Simulation summary

* amorphous Zn42Sn27Ge18Al13 oxide: r2SCAN+rVV10 (remark: a learned potential made the glass) harmonic heat capacity at 500 K 0.554 J g⁻¹ K⁻¹, harmonic heat capacity at 600 K 0.574 J g⁻¹ K⁻¹
* melt-quenched amorphous Zr–Hf–O (22.3 at.% Zr, 11 at.% Hf and 66.7 at.% O): r2SCAN+rVV10 (remark: a learned potential made the glass) harmonic heat capacity at 500 K 0.440 J g⁻¹ K⁻¹, harmonic heat capacity at 600 K 0.455 J g⁻¹ K⁻¹
* melt-quenched amorphous Zn–Ga–Al–O (24.2 at.% Zn, 13 at.% Ga, 7.6 at.% Al and 55.2 at.% O): r2SCAN+rVV10 (remark: a learned potential made the glass) harmonic heat capacity at 100 K 0.232 J g⁻¹ K⁻¹, harmonic heat capacity at 150 K 0.335 J g⁻¹ K⁻¹, harmonic heat capacity at 200 K 0.417 J g⁻¹ K⁻¹, harmonic heat capacity at 250 K 0.479 J g⁻¹ K⁻¹, harmonic heat capacity at room temperature 0.525 J g⁻¹ K⁻¹, harmonic heat capacity at 400 K 0.585 J g⁻¹ K⁻¹
* melt-quenched amorphous SiN:H (65 at.% Si, 25 at.% N and 10 at.% H, 2.596 g/cc): r2SCAN+rVV10 (remark: a learned potential made the glass) harmonic heat capacity at 500 K 0.930 J g⁻¹ K⁻¹, harmonic heat capacity at 600 K 0.979 J g⁻¹ K⁻¹
* amorphous Zr53La47 oxide: r2SCAN+rVV10 (remark: a learned potential made the glass) harmonic heat capacity at 100 K 0.177 J g⁻¹ K⁻¹, harmonic heat capacity at 150 K 0.260 J g⁻¹ K⁻¹, harmonic heat capacity at 200 K 0.320 J g⁻¹ K⁻¹, harmonic heat capacity at 250 K 0.362 J g⁻¹ K⁻¹, harmonic heat capacity at room temperature 0.391 J g⁻¹ K⁻¹, harmonic heat capacity at 400 K 0.426 J g⁻¹ K⁻¹
* melt-quenched amorphous GeAsTeSe (atomic ratio Ge:As:Te:Se = 26:5:44:25): r2SCAN+rVV10 (remark: a learned potential made the glass) harmonic heat capacity at 500 K 0.249 J g⁻¹ K⁻¹, harmonic heat capacity at 600 K 0.250 J g⁻¹ K⁻¹
* a-WZn (atomic ratio W:Zn = 76:24): DFT (r2SCAN) (remark: a learned potential made the glass; some cells are partly ordered) harmonic heat capacity at 500 K 0.158 J g⁻¹ K⁻¹, harmonic heat capacity at 600 K 0.158 J g⁻¹ K⁻¹
* amorphous Si50Ti25La16Sr9 oxide: r2SCAN+rVV10 (remark: a learned potential made the glass) harmonic heat capacity at 100 K 0.228 J g⁻¹ K⁻¹, harmonic heat capacity at 150 K 0.341 J g⁻¹ K⁻¹, harmonic heat capacity at 200 K 0.430 J g⁻¹ K⁻¹, harmonic heat capacity at 250 K 0.502 J g⁻¹ K⁻¹, harmonic heat capacity at room temperature 0.559 J g⁻¹ K⁻¹, harmonic heat capacity at 400 K 0.641 J g⁻¹ K⁻¹
* melt-quenched amorphous Si–K–B–Na–O (22.6 at.% Si, 12.6 at.% K, 3.3 at.% B, 3.3 at.% Na and 58.2 at.% O): r2SCAN+rVV10 (remark: a learned potential made the glass) harmonic heat capacity at 100 K 0.356 J g⁻¹ K⁻¹, harmonic heat capacity at 150 K 0.494 J g⁻¹ K⁻¹, harmonic heat capacity at 200 K 0.601 J g⁻¹ K⁻¹, harmonic heat capacity at 250 K 0.688 J g⁻¹ K⁻¹, harmonic heat capacity at room temperature 0.760 J g⁻¹ K⁻¹, harmonic heat capacity at 400 K 0.868 J g⁻¹ K⁻¹
* melt-quenched amorphous SnTeSe (atomic ratio Sn:Te:Se = 15:78:7): r2SCAN+rVV10 (remark: a learned potential made the glass) harmonic heat capacity at 500 K 0.201 J g⁻¹ K⁻¹, harmonic heat capacity at 600 K 0.202 J g⁻¹ K⁻¹
* amorphous Si54P30Ti16 oxide: r2SCAN+rVV10 (remark: a learned potential made the glass) harmonic heat capacity at 100 K 0.266 J g⁻¹ K⁻¹, harmonic heat capacity at 150 K 0.411 J g⁻¹ K⁻¹, harmonic heat capacity at 200 K 0.532 J g⁻¹ K⁻¹, harmonic heat capacity at 250 K 0.633 J g⁻¹ K⁻¹, harmonic heat capacity at room temperature 0.717 J g⁻¹ K⁻¹, harmonic heat capacity at 400 K 0.844 J g⁻¹ K⁻¹
* melt-quenched amorphous In–Ga–Mg–O (24.1 at.% In, 10 at.% Ga, 7.5 at.% Mg and 58.5 at.% O): r2SCAN+rVV10 (remark: a learned potential made the glass) harmonic heat capacity at 100 K 0.179 J g⁻¹ K⁻¹, harmonic heat capacity at 150 K 0.268 J g⁻¹ K⁻¹, harmonic heat capacity at 200 K 0.337 J g⁻¹ K⁻¹, harmonic heat capacity at 250 K 0.387 J g⁻¹ K⁻¹, harmonic heat capacity at room temperature 0.423 J g⁻¹ K⁻¹, harmonic heat capacity at 400 K 0.468 J g⁻¹ K⁻¹
* melt-quenched amorphous ZrN (atomic ratio Zr:N = 67:33): DFT (r2SCAN) (remark: a learned potential made the glass; some cells are partly ordered) harmonic heat capacity at 100 K 0.176 J g⁻¹ K⁻¹, harmonic heat capacity at 150 K 0.241 J g⁻¹ K⁻¹, harmonic heat capacity at 200 K 0.282 J g⁻¹ K⁻¹, harmonic heat capacity at 250 K 0.309 J g⁻¹ K⁻¹, harmonic heat capacity at room temperature 0.326 J g⁻¹ K⁻¹, harmonic heat capacity at 400 K 0.347 J g⁻¹ K⁻¹
* melt-quenched amorphous In–Zn–O (35.4 at.% In, 5.8 at.% Zn and 58.8 at.% O): r2SCAN+rVV10 (remark: a learned potential made the glass) harmonic heat capacity at 500 K 0.425 J g⁻¹ K⁻¹, harmonic heat capacity at 600 K 0.436 J g⁻¹ K⁻¹
* melt-quenched amorphous AsSbSe (atomic ratio As:Sb:Se = 43:18:39): r2SCAN+rVV10 (remark: a learned potential made the glass) harmonic heat capacity at 100 K 0.211 J g⁻¹ K⁻¹, harmonic heat capacity at 150 K 0.249 J g⁻¹ K⁻¹, harmonic heat capacity at 200 K 0.267 J g⁻¹ K⁻¹, harmonic heat capacity at 250 K 0.276 J g⁻¹ K⁻¹, harmonic heat capacity at room temperature 0.281 J g⁻¹ K⁻¹, harmonic heat capacity at 400 K 0.286 J g⁻¹ K⁻¹
* amorphous Ni63Si20B17: DFT (r2SCAN) (remark: a learned potential made the glass) harmonic heat capacity at 100 K 0.236 J g⁻¹ K⁻¹, harmonic heat capacity at 150 K 0.340 J g⁻¹ K⁻¹, harmonic heat capacity at 200 K 0.406 J g⁻¹ K⁻¹, harmonic heat capacity at 250 K 0.449 J g⁻¹ K⁻¹, harmonic heat capacity at room temperature 0.477 J g⁻¹ K⁻¹, harmonic heat capacity at 400 K 0.509 J g⁻¹ K⁻¹